First-principles data

formula  symmetry  case  theory  remark  result
Zn3SeTe2  P3m1  -  PBEsol+D3  without LO-TO splitting  highest zone-center phonon frequency 237 cm-1
Al2NP  R3m  (11-20) surface, 8.6 Å film  HSE06+D3(BJ)  -  ionization energy 5.43 eV